Task: estimate the DFT-LDA result for a parallel bilayer of InSe midway between AbbA BccB and AbbA CaaC stacking (at +2% biaxial strain, sites lettered from the bottom, anions in capitals) (remark: not checked against measurements).
Answer: relative stacking energy (AbbA BccB set to zero) 25.12 meV per unit cell and interlayer gap Δz between the interfacial atomic planes 2.989 angstrom

Q: What does optB86b-vdW give for a bilayer of GaSe-type In2SSe (Se-In-In-S from the bottom) on InSe in AbbA AbbA stacking (stacking listed bottom to top, anions in uppercase, layers strained to a common in-plane lattice constant) (remark: not checked against measurements; sensitive to the choice of valence shells)?
A: The relative stacking energy (AbbA BccB set to zero) is 88.29 meV per unit cell and the interlayer gap Δz between the interfacial atomic planes is 3.753 angstrom.